clean Mo(110), ordered monolayer of the phosphonic acid C6H7O3P (R-PO(OH)2 → RPO3* + H2, R = phenyl) by r²SCAN+rVV10 on rev-vdW-DF2 geometries (remark: this kind of calculation missed its lab check) -> packing density with the lowest energy per molecule (out of 3.58, 4.09 and 4.77) 3.58 molecules/nm²
clean Ag(111), ordered monolayer of the thiol C6H5F9S (R-SH → RS* + ½ H2, R = 1H,1H,2H,2H-perfluorohexyl) by optB88-vdW on rev-vdW-DF2 geometries (remark: this kind of calculation missed its lab check; without the metal adatoms that real thiolates bind) -> packing density with the lowest energy per molecule (out of 2.32, 2.78 and 3.47) 2.32 molecules/nm²
SiO2(0001) (α-quartz, 9.7 geminal SiOH/nm²), ordered monolayer of the silanetriol C6H7F9O3Si (O-H* + R-Si(OH)3 → O-Si(OH)2R* + H2O, R = 1H,1H,2H,2H-perfluorohexyl) by BEEF-vdW on rev-vdW-DF2 geometries (remark: this kind of calculation missed its lab check; the silanes aren't cross-linked) -> packing density with the lowest energy per molecule (out of 2.44 and 3.25) 2.44 molecules/nm²
pristine (0001) face of the α polymorph of Al2O3, ordered monolayer of the thiol C6HF5S (R-SH → RS* + H*, R = pentafluorophenyl, H* on a surface anion) by rev-vdW-DF2 (remark: this kind of calculation missed its lab check; at one density or more, a surface atom has sunk, which raises the work function, and another form may be as low) -> packing density with the lowest energy per molecule (out of 2.04, 2.56 and 3.41) 2.04 molecules/nm²
clean Cu(100), ordered monolayer of the phosphonic acid C6H7O3P (R-PO(OH)2 → RPO3* + H2, R = phenyl) by BEEF-vdW on rev-vdW-DF2 geometries (remark: this kind of calculation missed its lab check) -> packing density with the lowest energy per molecule (out of 3.94, 4.51 and 5.26) 3.94 molecules/nm²
unfunctionalized Cu2O(111), ordered monolayer of the phosphonic acid C11H26NO3P (R-PO(OH)2 → RPO3H* + H*, R = 11-aminoundecyl, H* on a surface anion) by optB88-vdW on rev-vdW-DF2 geometries (remark: this kind of calculation missed its lab check; a non-stoichiometric surface may be more stable; at one density or more, not every molecule is bonded to the surface; at one density or more, protons moved, so the layer isn't quite the equation's product; at one density or more, includes a rearrangement of the surface) -> packing density with the lowest energy per molecule (out of 3.23 and 4.84) 3.23 molecules/nm²
bare Au(111), ordered monolayer of the carboxylic acid C5H10O2 (R-COOH → RCOO* + ½ H2, R = butyl) by BEEF-vdW on rev-vdW-DF2 geometries (remark: this kind of calculation missed its lab check; without the herringbone reconstruction) -> packing density with the lowest energy per molecule (out of 3.92, 4.58 and 5.49) 4.58 molecules/nm²
clean Co(0001), ordered monolayer of the alcohol C8H18O (R-OH → RO* + ½ H2, R = octyl) by rev-vdW-DF2 (remark: this kind of calculation missed its lab check) -> packing density with the lowest energy per molecule (out of 3.81, 4.76 and 5.44) 3.81 molecules/nm²